When Sn3Si2GeO12 (P2, No. 3) is calculated with DFT (PBE) (remark: doubtful: the cell and its end members may not have kept one structure), the energy relative to the composition-weighted average of SnSiO4 and SnGeO4 in their P2 forms is -3.911 meV atom⁻¹.